Calculated properties

| formula | symmetry | case | method | remark | result |
|---|---|---|---|---|---|
| orthorhombic CsFeCl4 | Pnma, No. 62 | neutral point defect V(Fe), 24-atom cell | DFT-r2SCAN | - | M_tot per cell 16 μB; max. atomic spin moment ms 3.884 μB |
| RbGaBiH | P3m1 | neutral H vacancy, 36-atom cell | BEEF-vdW | doubtful | M_tot per cell 0.500 μB; max. atomic spin moment ms 0.076 μB |
| rhombohedral CsCaN3O6 | R3, No. 146 | neutral point defect V(Ca), 44-atom cell | TASK | - | M_tot per cell 2 μB; max. atomic spin moment ms 0.194 μB |
| rhombohedral CdS | R3m, No. 160 | point defect Bi(S) (site 3 of 3), 1 in 12 | rMGGAC | doubtful | M_tot per cell 0.998 μB |
| cubic SiC2N4 | Pn-3m, No. 224 | point defect Cd(Si), 1 in 4 | DFT-PBEsol | - | M_tot per cell 1.987 μB; max. atomic spin moment ms 0.164 μB |
| SrTcO3 | C2/m | Bi substituting for Tc, 1 in 6 | DFT-r2SCAN | doubtful: two programs disagree under PBEsol | M_tot per cell 0.000 μB; max. atomic spin moment ms 0.224 μB |
| orthorhombic Si2N2O | Cmc21, No. 36 | point defect Sb(O), 25% Sb | TM | - | M_tot per cell 1 μB; max. atomic spin moment ms 0.343 μB |
| orthorhombic Ca2VO3 | Immm, No. 71 | neutral point defect v(O) (site 1 of 2), 36-atom cell | DFT-PBEsol | - | M_tot per cell 0.000 μB; max. atomic spin moment ms 2.195 μB |
| GaS | R-3m | Zr substituting for Ga, 1 in 14 | DFT (LDA) | - | M_tot per cell 0.948 μB; max. atomic spin moment ms 0.421 μB |
| triclinic InGaAl4Sb6 | P1, No. 1 | neutral point defect V(Sb) (site 5 of 6), 24-atom cell | DFT-HSE06 | doubtful | M_tot per cell 0.000 μB; max. atomic spin moment ms 0.000 μB |
| bixbyite In2O3 | - | point defect Cr(In) (site 1 of 2), 1 in 16 | TM | - | M_tot per cell 3 μB; max. atomic spin moment ms 2.818 μB |
| trigonal ordered Sc0.25In0.5Al0.25N | P3m1, No. 156 | point defect Zn(Al), 1 in 4 | DFT (LDA) | doubtful: the moment doesn't fit the electron count, so bands are partly filled on this k-mesh | M_tot per cell 0.738 μB; max. atomic spin moment ms 0.144 μB |